Computed values

harmonic transition-state theory on RPBE//rev-vdW-DF2 gives breakdown of Al(C2H5)2Cl already adsorbed on Al-terminated θ-CuAl2(001) into co-products Al(C2H5)Cl* and C2H5* a log10(k1/s⁻¹), forward step, T = 200 °C of 6.4, a log10(k1/s⁻¹), forward step, T = 300 °C of 7.3, a log10(k1/s⁻¹), forward step, T = 400 °C of 7.9, a lg(k_rev/s⁻¹) at 300 °C, site-normalised, unit coverages of 5.1 and a log10 of the fraction of gas-phase collisions with the surface that lead to reaction at 300 °C of -6.3.
r2SCAN meta-GGA predicts that an O atom (bonded to 2 In and 1 Ga; 3.39 Å from the defect) at interstitial H (charge -1; as H on metal; nearest metals In at 2.1 Å, In at 2.1 Å, Zn at 2.7 Å, Ga at 2.7 Å and In at 2.7 Å) in amorphous InGaZnO4 (remark: such values missed their lab check; a learned potential made the glass; usually not the lowest form at this charge) has a NQCC C_Q for ¹⁷O of -4.02 MHz and a ηQ of 0.77.
HSE06 hybrid DFT gives In_Al near the a-Al2O3/a-InGaZnO4 interface (at a depth of 0.2 Å in amorphous InGaZnO4 from interface 1, 5-fold coordinated by O) (remark: one site in one model; shallow levels aren't counted) a most stable defect charge state with the Fermi energy at the amorphous InGaZnO4 valence-band edge of 2 e and a stable defect charge for the Fermi level at the bottom of the conduction band of amorphous InGaZnO4 of 0.00 e.
transition-state theory on r2SCAN-D4//PBE0-D3(BJ) predicts that the gas-phase reaction SiH3(tBu) → SiH4 + Me2C=CH2 (remark: not checked against measurements) has a log10 of the high-pressure-limit rate constant in s⁻¹ at 200 °C of -24.3, a log10 of the high-pressure-limit rate constant in s⁻¹ at 300 °C of -17.7 and a log10 of the high-pressure-limit rate constant in s⁻¹ at 400 °C of -13.0.
transition-state theory on ωB97M-V//r2SCAN+rVV10 predicts that the reaction Mo(CO)6 → Mo(CO)5* + CO at a full inhibitor layer of hexafluoroacetylacetone (enol) (bound by Hhfac + OH* → C5HO2F6* + H2O; 2.7 per nm²), less one molecule per cell, on amorphous Al2O3 with 7.2×10¹⁴ OH/cm² (10 Pa gas pressure, 1.11 nm² cell) (remark: not checked against measurements; an unconfirmed saddle; one patch of a glass that a learned potential made; the slab has a lower form; with estimated vibrations) has a decadic logarithm of the rate coefficient in s⁻¹ for reaction out of the adsorbed state at 250 °C of -6.0.
harmonic transition-state theory on RPBE//rev-vdW-DF2 predicts that the reaction Si2H6* → SiH3SiH2* + H* on Si-terminated tetragonal MoSi2(112) precovered with 4.0 N(CH3)2 per nm² (slab cell with a surface area of 1.24 nm²) (remark: the barrier may be too high, as the path starts above the reactants' lowest state; the saddle is mainly another motion than the bond's breaking) has a lg(k_rev/s⁻¹) at 300 °C, site-normalised, unit coverages of -3.4 and a log10(sr) at 300 °C, with sr the reactive sticking coefficient without blocking by the layer of -24.5.
HISS predicts that interstitial As in Si (M_tot = 0 μ_B at q = +1, M_tot = 1 μ_B at q = 0) (remark: one vibration describes it poorly; such barriers missed their lab check, and real ones can be far lower) has a classical hole capture barrier at charge 0 from the configuration coordinate diagram of 0.23 eV and a Marcus-theory energy barrier to hole capture, initial charge 0 of 0.01 eV.
ωB97M-V//ωB97X-D3(BJ) gives the gas-phase reaction TeF3⁻ → TeF2⁻ + F (remark: not checked against measurements) an energy change on dissociation at 0 K of 3.98 eV.
r2SCAN+rVV10//rev-vdW-DF2 predicts that CO adsorbed on Si-terminated TaSi2(10-12) (remark: the same calculation in rev-vdW-DF2 missed its lab check on binding energies) has an adsorption free energy in the harmonic approximation at 200 °C and 10 Pa of -0.35 eV, an adsorption free energy in the harmonic approximation at 300 °C and 10 Pa of -0.12 eV and an adsorption free energy in the harmonic approximation at 400 °C and 10 Pa of 0.11 eV.
LAK + Boltzmann transport with a constant mean free path gives CaPt2 (space group P6_3/mmc) (at the r2SCAN equilibrium geometry) (remark: the same calculation in r2SCAN missed its lab check; a component's sign depends on the scattering that is assumed) a weak-field ordinary Hall coefficient at 295 K with the magnetic field along the a axis of -5.73 ×10⁻¹⁰ m³/C, a 295 K low-field ordinary Hall coefficient (B along c, electrons negative, holes positive) of -2.32 ×10⁻¹⁰ m³/C and a low-field ordinary Hall constant at 295 K, averaged over field directions (positive if hole-like) of -4.59 ×10⁻¹⁰ m³/C.
harmonic transition-state theory on rev-vdW-DF2 gives the reaction W((CH3)3CN)2(N(CH3)2)* → W((CH3)3CN)(N(CH3)2)* + (CH3)3CN* on Si-terminated tetragonal WSi2(112) (remark: this method missed its lab check on barriers) a log10(k1/s⁻¹), forward step, T = 200 °C of 1.5, a log10(k1/s⁻¹), forward step, T = 300 °C of 3.6, a log10(k1/s⁻¹), forward step, T = 400 °C of 5.1 and a lg(k_rev/s⁻¹) at 300 °C, site-normalised, unit coverages of -2.8.
rev-vdW-DF2 predicts that the band of the O-H stretch of weakly hydrogen-bonded OH bonded to Hf and Si (one mode per cell) at the reacting site after the step Hf-O-H* + HfCl4 → Hf-O-HfCl3* + HCl (earlier: HfCl4 binds at O-H and loses Cl as HCl, then H2O replaces the grafted group's Cl with OH, releasing HCl (three times)) on hydroxylated α-cristobalite SiO2(101) (single silanols, 4.9 OH/nm²) (1.6 nm² per periodic cell) (remark: the product may have lower forms) has a mean bond length ⟨r⟩ of the stretching bonds of 0.990 Å.
r2SCAN meta-GGA predicts that a Zn atom (bonded to 4 O; 3.48 Å from the defect) at an O vacancy holding one H (charge +1; as H on metal; the missing O was bonded to 1 In, 1 Ga and 2 Zn; nearest metals Ga at 1.8 Å, Zn at 2.0 Å, In at 2.1 Å, Zn at 2.7 Å and Zn at 3.0 Å) in a-In–Ga–Zn–O with cation ratio In:Ga:Zn = 5:1:6 (remark: such values missed their lab check; a learned potential made the glass) has a ⁶⁷Zn NQCC (C_Q) of 21.2 MHz and a ηQ of 0.85.
rev-vdW-DF2 gives the bond scission of adsorbed NC(O)O that gives CO2* and N* on copper (111) (remark: not checked against measurements) a ΔE of reaction with adsorbates at infinite separation of 0.26 eV.
ωB97M-V//r2SCAN+rVV10 predicts that the reaction O-H* + HfCp2Me2 → O-Hf(C5H5)2Me* + CH4 (HfCp2Me2 = bis(cyclopentadienyl)dimethylhafnium) on amorphous HfO2 with 6.7 OH per nm² (1.19 nm² cell) (remark: not checked against measurements; one patch of a glass that a learned potential made) has a reaction energy from the separated reactants to the adsorbed products of -2.67 eV, an overall reaction energy, separated reactants to separated products of -2.33 eV and an energy of desorption of the volatile product of 0.34 eV.
RPBE on r2SCAN geometries gives rhenium on the tantalum sublattice at the γus configuration for (110) slip by 1/2[1-11] in Ta (space group Im-3m) (remark: not checked against measurements) a ΔE_seg (site adjacent to the fault plane, nearest position, negative = segregation favored) of 0.308 eV and a ΔE_seg (most favorable site near the fault, negative = segregation favored) of 0.005 eV.